DFT results

According to PET-OMAD-S (machine-learned potential), tetragonal Sc2AlN3 (No. 139) has a V/N of 10.3 Å³/atom.
At the r2SCAN level, monoclinic SnGeSeTe (No. 8) shows a V/N of 28.3 Å³/atom.